First-principles data

GGA-PBE gives AuBiTeSe (R3m) a density of states within about 0.2 eV of the Fermi level of 0.311 states/eV per atom and a mean Fermi velocity of 6.863 10⁵ m/s.
LDA+U gives V2O5 (I4/mmm) (with the lattice vectors of Ta2O5) a density of states within about 0.2 eV of the Fermi level of 0.401 states/eV per atom.
GGA-PBEsol predicts that CoAgCaAs2 (I-4m2) (remark: not the ground state) has a density of states within about 0.2 eV of the Fermi level of 0.742 states/eV per atom, a spin polarisation near the Fermi level of -48.90 % and a largest spin moment on one atom of 0.817 μB.
GGA-PBEsol gives ScHf3N4 (Pm-3m) (with the lattice vectors of Hf3TiN4) a density of states within about 0.2 eV of the Fermi level of 0.247 states/eV per atom.
GGA-PBEsol predicts that a free-standing 2D crystal of ReWS3Te has a density of states within about 0.2 eV of the Fermi level of 0.524 states/eV per atom.
BLYP gives rock-salt YAs (Fm-3m) a density of states within about 0.2 eV of the Fermi level of 0.093 states/eV per atom, a shear modulus (Hill average) of 49.14 GPa, a Young's modulus (Hill average) of 119.6 GPa, an elastic constant C11 of 156.7 GPa, an elastic constant C12 of 27.20 GPa and an elastic constant C44 of 40.80 GPa.
GGA-PBEsol predicts that Cr2Ti3N5 (C2/m) (-0.8% (010) biaxial strain) has a density of states within about 0.2 eV of the Fermi level of 0.380 states/eV per atom, a spin polarisation near the Fermi level of -14.30 %, a largest spin moment on one atom of 1.768 μB, an energy relative to the unstrained cell of 2.523 meV/atom and a mean in-plane stress, positive in tension of -5.625 GPa.
GGA-PBE gives Sn8AuPt (C222) a density of states within about 0.2 eV of the Fermi level of 0.417 states/eV per atom, a shear modulus (Hill average) of 21.26 GPa and a Young's modulus (Hill average) of 56.41 GPa.